Calculated properties

Formula & Symmetry & Functional & Formation energy [eV per atom] \\
\hline
Cs2InPu3O12 & C2/m & r2SCAN+U & -2.37 \\